Simulation summary

crystal & symmetry & system & functional & mean atomic volume [Å³ per atom] \\
\hline
ZnSc$_2$SeTe$_3$ & P1 & - & vdW-DF2 & 36.3 \\
Cd$_2$Zn$_2$S$_3$Se & Cmm2 & uniaxially strained by +2.4% along [010] & DFT (LDA) & 22.3 \\
Ca2Zn3 & P-3m1 & - & vdW-DF-cx & 23.7 \\
La3FeBi & R3m & +2% biaxial strain in the (0001) plane & DFT-PBEsol & 28.8 \\